First-principles data

HfZr₄ (space group Immm) by r²SCAN => density of states within about 0.2 eV of the Fermi level 0.810 states/eV per atom
Ag₅Al (space group P4/mmm), P = 1.5 GPa by WC => density of states within about 0.2 eV of the Fermi level 0.290 states/eV per atom
VNbMoP3 (space group R3), +1.6% biaxial strain in the (0001) plane by GGA-PBEsol => density of states within about 0.2 eV of the Fermi level 0.478 states/eV per atom, energy relative to the unstrained cell 5.790 meV/atom, mean in-plane stress, positive in tension 4.194 GPa
ZrTa3Ga2 (space group Fmm2) by HSE => density of states within about 0.2 eV of the Fermi level 0.408 states/eV per atom
Al₅N₄As (space group Imm2) by GGA-PBEsol => density of states within about 0.2 eV of the Fermi level 0.094 states/eV per atom
W₂Ta₃ (space group C2/m) by GGA-PBEsol => density of states within about 0.2 eV of the Fermi level 0.818 states/eV per atom, shear modulus (Hill average) 75.25 GPa, Young's modulus (Hill average) 205.2 GPa, Poisson's ratio (Hill average) 0.363, longitudinal speed of sound in a polycrystal 4.400 km/s, transverse speed of sound in a polycrystal 2.040 km/s [lab value: Ta0.6W0.4 (alloy, Im-3m): Young's modulus 290 GPa (polycrystal, powder metallurgy, read from smoothed curve)]
Mg₃Ir₂RhSi₃ (space group P6̄2m) by r²SCAN => density of states within about 0.2 eV of the Fermi level 0.422 states/eV per atom
2H-TaS2 (space group P63/mmc), +1.5% biaxial strain in the (0001) plane by rev-vdW-DF2 => density of states within about 0.2 eV of the Fermi level 0.834 states/eV per atom, energy relative to the unstrained cell 7.233 meV/atom, mean in-plane stress, positive in tension 3.925 GPa
YPt₂Sn (space group Fm3̄m) by r²SCAN-L => density of states within about 0.2 eV of the Fermi level 0.493 states/eV per atom, mean Fermi velocity 7.434 10⁵ m/s
Y2AgCu3 (space group P4mm) by HSE03+SOC => density of states within about 0.2 eV of the Fermi level 0.293 states/eV per atom
Ti₂GaN (space group R3m) by GGA-PBEsol => density of states within about 0.2 eV of the Fermi level 0.463 states/eV per atom, mean Fermi velocity 3.320 10⁵ m/s, shear modulus (Hill average) 116.8 GPa, Young's modulus (Hill average) 285.0 GPa, Drude plasma energy (mean over directions) 3.630 eV, Drude plasma energy (in the basal plane) 4.010 eV
TiV₃ (space group P4/mmm) by N12-SX => density of states within about 0.2 eV of the Fermi level 1.221 states/eV per atom, mean Fermi velocity 4.931 10⁵ m/s
Ir₄PdPt₃ (space group I4/mmm) by r²SCAN => density of states within about 0.2 eV of the Fermi level 1.286 states/eV per atom
LuZrZn₆ (space group P6̄m2) by LDA => density of states within about 0.2 eV of the Fermi level 0.416 states/eV per atom
Ta₇Al (space group Cmmm) by N12 (remark: doubtful: the average over energy may be far from the value at the Fermi level itself, and can even change the other way) => density of states within about 0.2 eV of the Fermi level 1.152 states/eV per atom
Ca₆InGaO₂ (space group Fm3̄m), P = 4 GPa by PBEsol+D3(BJ) => density of states within about 0.2 eV of the Fermi level 0.750 states/eV per atom
zinc-blende cobalt mononitride, uniaxial strain ∥ [110]: -4.5%, transverse dimensions constant by HSE => density of states within about 0.2 eV of the Fermi level 0.538 states/eV per atom, mean Fermi velocity 6.130 10⁵ m/s, energy relative to the unstrained cell 17.32 meV/atom, uniaxial stress, positive in tension -15.06 GPa
MnOsAl (space group P4/nmm) by HSE12 => density of states within about 0.2 eV of the Fermi level 0.385 states/eV per atom
C15 TaV₂ by r²SCAN+rVV10 => density of states within about 0.2 eV of the Fermi level 1.561 states/eV per atom
Nb3Mo5 (space group P4mm) by r²SCAN (remark: doubtful) => density of states within about 0.2 eV of the Fermi level 0.509 states/eV per atom
TaTiGe₂Si₂ (space group C2/m) by SOGGA => density of states within about 0.2 eV of the Fermi level 0.475 states/eV per atom
La₂InSi₂ (space group Immm) by MS0 => density of states within about 0.2 eV of the Fermi level 0.588 states/eV per atom
SrAlZn₂Si₂ (space group P3̄m1), lattice fixed to that of SrMgZn₂Si₂ by BEEF-vdW => density of states within about 0.2 eV of the Fermi level 0.265 states/eV per atom
C40 tantalum disilicide (space group P6₄22) by SCAN+rVV10 => density of states within about 0.2 eV of the Fermi level 0.337 states/eV per atom
Hf₂MoSiC₄ (space group P3m1), uniaxial strain ∥ [11̄00]: +2.25%, transverse dimensions constant by GGA-PBEsol => density of states within about 0.2 eV of the Fermi level 0.300 states/eV per atom, energy relative to the unstrained cell 5.715 meV/atom, uniaxial stress, positive in tension 5.862 GPa
Mo₅CuAl₂ (space group P4̄m2) by vdW-DF2 => density of states within about 0.2 eV of the Fermi level 0.653 states/eV per atom
Y₃GaN (space group Pm3̄m), uniaxial strain ∥ [001]: +1.6%, transverse dimensions constant by LDA => density of states within about 0.2 eV of the Fermi level 0.348 states/eV per atom, energy relative to the unstrained cell 3.305 meV/atom, uniaxial stress, positive in tension 3.345 GPa
LaScPt₂ (space group Amm2), lattice fixed to that of LaYPt₂ by r²SCAN => density of states within about 0.2 eV of the Fermi level 0.724 states/eV per atom, mean Fermi velocity 3.873 10⁵ m/s
Hf₄GaPb (space group I422), lattice fixed to that of Hf₄AlPb by GGA-PBEsol => density of states within about 0.2 eV of the Fermi level 0.610 states/eV per atom
TaMo₆ (space group R3̄m) by r²SCAN => density of states within about 0.2 eV of the Fermi level 0.474 states/eV per atom
Ru₅Ge (space group P2/m), -1% axial strain in the [010] direction by GGA-PBEsol (remark: doubtful: it relaxed to a cell whose proportions differ from the given one's by over 8%) => density of states within about 0.2 eV of the Fermi level 1.070 states/eV per atom, energy relative to the unstrained cell 1.001 meV/atom, uniaxial stress, positive in tension -2.396 GPa
RuPdP (space group P4/nmm), lattice fixed to that of CoPdP by optB86b-vdW => density of states within about 0.2 eV of the Fermi level 0.709 states/eV per atom